PET-MAD-S 1.6 (machine-learned potential) gives Ta2Pd5RuSi4 (I4/mmm) a θD^el of 234.0 K.
DFT (PBEsol) gives InGaAl₃N₅ (No. 160) a mean atomic volume of 11.6 Å³/atom.
r2SCAN meta-GGA gives ordered Sn₀.₅Ge₀.₅ (No. 187) (-1.5% [0001] uniaxial strain) a mean ε_trans of 0.239 %.
Stillinger-Weber (force field) gives HgCd₄STe₄ (No. 160) a bulk elastic modulus of 46 GPa.